First-principles data

The reaction SiH3CH3(g) → SiH2CH3* + H* (dissociative adsorption; SiH2CH3 goes to the C atom and H to the Si atom) at an atom of a step's edge and a top atom bonded to it (bare C and bare Si) on otherwise H-covered 4H-SiC(0001) with bilayer steps (2.62 nm² cell) was studied in ωB97M-V//r2SCAN+rVV10 (remark: r2SCAN+rVV10 missed its lab check on barriers), where its activation barrier from the adsorbed state equals 0.27 eV, its ΔETS with reactants at infinite separation as reference equals -0.42 eV and its reverse barrier equals 2.39 eV.